ZnTe(110)–Mo interface
functional: r²SCAN with HSE06 band edges
remark: this method failed a lab check: a barrier's change between two contacts on one III–V crystal; this method failed a lab check: a barrier's change between two nitrides or other such compounds on Si or Ge
electron injection barrier: 0.968 eV
hole injection barrier: 0.991 eV

ZrSi2 on InP(001)
functional: DFT (r2SCAN)
γ$_{int}$: -0.108 J m⁻²

ordered PbTe$_{0.8}$Se$_{0.2}$ in #139
functional: hybrid DFT (HSE06)
calculated band gap: 0.86 eV

PtSeTe on Mo0.5W0.5Se2
functional: r²SCAN+rVV10
E$_{bind}$: 15.9 meV Å⁻²
interface spacing: 3.66 Å
interface dipole energy: -0.0759 eV

InAs(110)–WGe$_{2}$ interface
functional: r²SCAN with HSE06 band edges
remark: this method failed a lab check: a barrier's change between two contacts on one III–V crystal; this method failed a lab check: a barrier's change between two nitrides or other such compounds on Si or Ge
electron injection barrier: -0.436 eV
hole injection barrier: 0.685 eV

Im-3m Li(110) on Pnma Nb2C(201), fit 4
functional: r²SCAN+rVV10
work of separation W$_{sep}$: 2.19 J m⁻²
smallest cross-interface atomic separation: 2.07 Å
work function difference (film minus the substrate): -0.681 eV

interface of Ga$_{0.875}$In$_{0.125}$N with Ga$_{0.3125}$Al$_{0.6875}$N, (0001) orientation, at the in-plane lattice constant of GaN
functional: HSE06 + SOC
conduction band discontinuity ΔE$_{c}$ (positive if higher in the second layer): 1.17 eV
calculated E$_{g}$(first layer): 2.75 eV
calculated E$_{g}$(second layer): 4.45 eV

hexagonal NbSi$_{2}$(10$\bar{1}$0)/rhombohedral Ga$_{3}$PO$_{7}$(11$\bar{2}$0) stack
functional: r²SCAN+rVV10 with HSE06 band edges
remark: this method failed a lab check: a barrier's change between two metals on one substrate
electron injection barrier: 0.884 eV
hole injection barrier: 4.58 eV

trigonal SrSb$_{2}$O$_{6}$(11$\bar{2}$0)/trigonal SrMg$_{2}$N$_{2}$(0001) interface
functional: r²SCAN+rVV10
work of separation W$_{sep}$: 1.85 J m⁻²
smallest cross-interface atomic separation: 1.94 Å
interface dipole potential: 1.93 eV

cubic TiN(100)/tetragonal AgAlTe$_{2}$(110) stack
functional: r²SCAN+rVV10 with HSE06 band edges
remark: this method failed a lab check: a barrier's change between two metals on one substrate
electron injection barrier: 1.10 eV
hole injection barrier: 0.864 eV

interface of Zn$_{0.75}$Cd$_{0.25}$O with ZnO, (0001) orientation, at the in-plane lattice constant of ZnO
functional: HSE06 + SOC
remark: this method failed a lab check: barrier for holes
valence band discontinuity ΔE$_{v}$ (positive if higher in the first layer): 0.0608 eV

hexagonal MgTe(11$\bar{2}$0)/TiO$_{2}$(112) [I4$_{1}$/amd]
functional: r²SCAN+rVV10 with HSE06 band edges
valence band discontinuity ΔE$_{v}$ (positive if higher in the film): 2.85 eV
conduction band discontinuity ΔE$_{c}$ (positive if higher in the film): 2.37 eV

orthorhombic Ni$_{2}$Si(001)/cubic Pb(100) interface
functional: r²SCAN+rVV10
work of separation W$_{sep}$: 2.02 J m⁻²
smallest cross-interface atomic separation: 2.55 Å
work function difference (film minus the substrate): 0.896 eV

cubic Nb(110)/rhombohedral GaBO$_{3}$(10$\bar{1}$1) stack
functional: r²SCAN+rVV10 with HSE06 band edges
remark: this method failed a lab check: a barrier's change between two metals on one substrate
electron injection barrier: 1.76 eV
hole injection barrier: 4.55 eV

hexagonal WS$_{2}$(0001)/cubic Xe(111) interface
functional: r²SCAN+rVV10
work of separation W$_{sep}$: 0.166 J m⁻²
smallest cross-interface atomic separation: 3.86 Å
interface dipole potential: 0.0866 eV

monoclinic HfSe$_{3}$(001)/hexagonal GaN(11$\bar{2}$0) interface
functional: r²SCAN+rVV10
work of separation W$_{sep}$: 0.399 J m⁻²
smallest cross-interface atomic separation: 3.04 Å
interface dipole potential: -0.600 eV

I4/mcm TiSb2(112) on R-3 ZnPtF6(01-12)
functional: r²SCAN+rVV10 with HSE06 band edges
remark: this method failed a lab check: a barrier's change between two metals on one substrate
electron injection barrier: 0.616 eV
hole injection barrier: 3.65 eV

Fm-3m ThP(100) on Fm-3m TaN(100)
functional: r²SCAN+rVV10
work of separation W$_{sep}$: 1.53 J m⁻²
smallest cross-interface atomic separation: 2.54 Å
work function difference (film minus the substrate): -0.284 eV

rhombohedral BaTiO$_{3}$(11$\bar{2}$0)/cubic Ge(110)
functional: r²SCAN+rVV10 with HSE06 band edges
valence band discontinuity ΔE$_{v}$ (positive if higher in the film): -3.73 eV
conduction band discontinuity ΔE$_{c}$ (positive if higher in the film): -0.730 eV
experiment: the interface of Ge with BaTiO3: conduction band offset 0.1 eV (in size, approximate; epitaxial a-axis film on Ge with half-monolayer Sr template)

interface of GaSb with In$_{0.875}$Al$_{0.125}$As$_{0.5}$Sb$_{0.5}$, (001) orientation, at the in-plane lattice constant of GaSb
functional: HSE06 + SOC
conduction band discontinuity ΔE$_{c}$ (positive if higher in the second layer): -0.464 eV
valence band discontinuity ΔE$_{v}$ (positive if higher in the first layer): 0.187 eV
calculated E$_{g}$(first layer): 0.589 eV
calculated E$_{g}$(second layer): 0.312 eV

tetragonal Mo$_{2}$N(100)/orthorhombic GeSe(100) interface
functional: r²SCAN+rVV10
remark: this method failed a lab check: work of separation
work of separation W$_{sep}$: 1.53 J m⁻²

rhombohedral PdCoO$_{2}$(01$\bar{1}$2)/orthorhombic Rb$_{2}$Se$_{3}$(110) interface
functional: r²SCAN+rVV10
smallest cross-interface atomic separation: 2.40 Å
interface dipole potential: 1.46 eV

Fm-3m PaN(111) on Imma MgB7(001)
functional: r²SCAN+rVV10
smallest cross-interface atomic separation: 2.44 Å
interface dipole potential: -0.685 eV

tetragonal HfH$_{2}$(101)/hexagonal Re(10$\bar{1}$0) interface
functional: r²SCAN+rVV10
work of separation W$_{sep}$: 4.01 J m⁻²
smallest cross-interface atomic separation: 1.81 Å
work function difference (film minus the substrate): -1.13 eV

tetragonal ZnSb$_{2}$O$_{6}$(101)/rhombohedral MgPdF$_{6}$(01$\bar{1}$2) interface
functional: r²SCAN+rVV10
work of separation W$_{sep}$: 1.27 J m⁻²
smallest cross-interface atomic separation: 1.95 Å
interface dipole potential: -0.411 eV

hexagonal Nb$_{2}$AlC(10$\bar{1}$0)/tetragonal NbTe$_{4}$(110) interface
functional: r²SCAN+rVV10
work of separation W$_{sep}$: 1.19 J m⁻²
smallest cross-interface atomic separation: 2.61 Å
work function difference (film minus the substrate): 0.171 eV

cubic ZnS(100)/SiO$_{2}$(001) [P4$_{1}$2$_{1}$2]
functional: r²SCAN+rVV10 with HSE06 band edges
valence band discontinuity ΔE$_{v}$ (positive if higher in the film): 1.92 eV
conduction band discontinuity ΔE$_{c}$ (positive if higher in the film): -2.24 eV
experiment: the interface of SiO2 with ZnS: valence band offset 2.8 eV (ZnS's edge is the higher, (111) face)

phosphorene monolayer contacted by Sc(10$\bar{1}$0)
functional: r²SCAN+rVV10
remark: the sheet didn't stay whole
unrelaxed work of adhesion: 5.56 J m⁻²
interfacial separation d$_{int}$: 1.38 Å
work function Φ of the contact: 3.68 eV
shift of the vacuum level caused by the 2D overlayer: 1.11 eV

ordered GeTe$_{0.875}$Se$_{0.125}$ in #160
functional: derived from HSE06 and from an estimate of the branch point (r²SCAN+rVV10)
shifted CNL position E$_{CNL}$ − E$_{C}$: -0.869 eV

MgZrO$_{3}$ in #161
functional: DFT (r2SCAN)
formation energy from the elements: -3.39 eV atom⁻¹

cubic KZnF$_{3}$(100)/cubic BaSnO$_{3}$(110) interface, coincidence cell 3
functional: r²SCAN+rVV10
work of separation W$_{sep}$: 1.53 J m⁻²
smallest cross-interface atomic separation: 1.80 Å
interface dipole potential: -0.553 eV

cubic CsF(110)/tetragonal CuGaS$_{2}$(110)
functional: r²SCAN+rVV10 with HSE06 band edges
valence band discontinuity ΔE$_{v}$ (positive if higher in the film): -2.74 eV
conduction band discontinuity ΔE$_{c}$ (positive if higher in the film): 2.43 eV